First-principles data

## 2H-WSe2, nickel interstitial
r²SCAN+rVV10 results
nearest-neighbor Ni-Se distance (charge state +1): 2.24 Å